{"formula": "zinc-blende GaP", "sg": "F-43m", "case": "Pd on Ga's site, net spin 1 μB at charge -2 and 0 μB at charge -3", "xc": "DD-r2SCAN", "mass-weighted lattice relaxation ΔQ between the -2 and -3 charge states [amu^½ Å]": 2.08, "maximum atomic displacement between charge states -2 and -3 [Å]": 0.09}
{"formula": "alpha-Ge", "case": "complex of substitutional sulfur and substitutional aluminum (S_Ge–Al_Ge), spin-polarized, total moment 0 μB at charge state +1 and 1 μB at charge state 0", "xc": "HISS", "mass-weighted lattice relaxation ΔQ between the +1 and 0 charge states [amu^½ Å]": 1.37, "maximum atomic displacement between charge states +1 and 0 [Å]": 0.06}
{"formula": "β-Ga2O3", "sg": "C2/m", "case": "S on O's site, on the O site with 3 Ga neighbours at a mean 1.91 Å, net spin 1 μB at charge +1 and 0 μB at charge 0", "xc": "HISS", "remark": "one charge is never the lowest (negative U)", "mass-weighted lattice relaxation ΔQ between the +1 and 0 charge states [amu^½ Å]": 2.89, "maximum atomic displacement between charge states +1 and 0 [Å]": 0.23}
{"formula": "α-Al2O3", "case": "complex of an interstitial hydrogen atom and carbon replacing oxygen (H_i–C_O), N↑ − N↓ equivalent to 0 μB at q = +3 and 1 μB at q = +2, higher-lying local minimum at q = +2", "xc": "DD-r2SCAN", "remark": "it has rearranged away from the named sites; one charge is never the lowest (negative U)", "mass-weighted lattice relaxation ΔQ between the +3 and +2 charge states [amu^½ Å]": 3.51, "maximum atomic displacement between charge states +3 and +2 [Å]": 0.66}
{"formula": "wurtzite GaN", "sg": "P63mc", "case": "Ca on Ga's site next to Cd on Ga's site, net spin 0 μB at charge 0 and 1 μB at charge -1", "xc": "DD-r2SCAN", "remark": "the spin is unsure; may be a broken-symmetry spin state", "mass-weighted lattice relaxation ΔQ between the 0 and -1 charge states [amu^½ Å]": 2.07, "maximum atomic displacement between charge states 0 and -1 [Å]": 0.16}
{"formula": "zinc-blende AlAs", "sg": "F-43m", "case": "interstitial H, net spin 1 μB at charge 0 and 0 μB at charge -1", "xc": "DD-r2SCAN", "remark": "one charge is never the lowest (negative U)", "mass-weighted lattice relaxation ΔQ between the 0 and -1 charge states [amu^½ Å]": 3.79, "maximum atomic displacement between charge states 0 and -1 [Å]": 0.44}
{"formula": "diamond cubic Si", "sg": "Fd-3m", "case": "As on Si's site next to interstitial Si, net spin 0 μB at charge +1 and 1 μB at charge 0", "xc": "DD-r2SCAN", "remark": "it has rearranged away from the named sites", "mass-weighted lattice relaxation ΔQ between the +1 and 0 charge states [amu^½ Å]": 7.15, "maximum atomic displacement between charge states +1 and 0 [Å]": 0.67}
{"formula": "interstitial Cl atom near the interface of a Si4O5N2 layer on Si(001)", "case": "0.1 Å into Si, measured from interface 2, 1 Si bonds (q = +1), 1 Si bonds (q = -1)", "xc": "HSE06", "remark": "one site in one model; includes a wider rearrangement of the stack; the defect moves or rebonds away from this site; not converged with the cell's size; this method missed its lab check; includes rebonding", "1D configuration coordinate offset ΔQ, charge states +1/-1 [amu^½ Å]": 19.8}
{"formula": "polar orthorhombic HfO2", "sg": "Pca2_1", "case": "tungsten replacing hafnium (W_Hf), spin-polarized, total moment 0 μB at charge state +2 and 1 μB at charge state +1", "xc": "HISS", "mass-weighted lattice relaxation ΔQ between the +2 and +1 charge states [amu^½ Å]": 2.04, "maximum atomic displacement between charge states +2 and +1 [Å]": 0.14}
{"formula": "wurtzite AlN", "sg": "P6_3mc", "case": "antimony replacing nitrogen (Sb_N), spin-polarized, total moment 3 μB at charge state +3 and 2 μB at charge state +2", "xc": "DD-r2SCAN", "remark": "the spin is unsure", "mass-weighted lattice relaxation ΔQ between the +3 and +2 charge states [amu^½ Å]": 1.54, "maximum atomic displacement between charge states +3 and +2 [Å]": 0.10}
{"formula": "bixbyite In2O3", "sg": "Ia-3", "case": "N on O's site next to interstitial H, net spin 1 μB at charge +3 and 0 μB at charge +2, in a metastable form at charge +3", "xc": "DD-r2SCAN", "remark": "it has rearranged away from the named sites; one charge is never the lowest (negative U); the pair isn't bound at some charges", "mass-weighted lattice relaxation ΔQ between the +3 and +2 charge states [amu^½ Å]": 4.28, "maximum atomic displacement between charge states +3 and +2 [Å]": 0.69}
{"formula": "α-quartz SiO2", "sg": "P3_221", "case": "complex of an interstitial copper atom and carbon replacing oxygen (Cu_i–C_O), spin-polarized, total moment 1 μB at charge state +2 and 2 μB at charge state +1", "xc": "HISS", "remark": "may be a broken-symmetry spin state; the spin is unsure", "mass-weighted lattice relaxation ΔQ between the +2 and +1 charge states [amu^½ Å]": 6.96, "maximum atomic displacement between charge states +2 and +1 [Å]": 0.77}
{"formula": "HfZrO4", "sg": "Pc", "case": "Ti on Hf's site, net spin 0 μB at charge 0 and 1 μB at charge -1", "xc": "HISS", "mass-weighted lattice relaxation ΔQ between the 0 and -1 charge states [amu^½ Å]": 2.02, "maximum atomic displacement between charge states 0 and -1 [Å]": 0.18}
{"formula": "cubic Sc2O3", "sg": "Ia-3", "case": "N on O's site, net spin 1 μB at charge 0 and 0 μB at charge -1", "xc": "HSE06", "mass-weighted lattice relaxation ΔQ between the 0 and -1 charge states [amu^½ Å]": 1.66, "maximum atomic displacement between charge states 0 and -1 [Å]": 0.12}
{"formula": "3C-SiC", "sg": "F-43m", "case": "iron replacing silicon (Fe_Si), spin-polarized, total moment 4 μB at charge state 0 and 5 μB at charge state -1", "xc": "HISS", "mass-weighted lattice relaxation ΔQ between the 0 and -1 charge states [amu^½ Å]": 0.65, "maximum atomic displacement between charge states 0 and -1 [Å]": 0.05}
{"formula": "diamond (C)", "case": "substitutional rhenium (Re_C), spin-polarized, total moment 2 μB at charge state +1 and 1 μB at charge state 0", "xc": "r2SCAN", "mass-weighted lattice relaxation ΔQ between the +1 and 0 charge states [amu^½ Å]": 0.19, "maximum atomic displacement between charge states +1 and 0 [Å]": 0.01}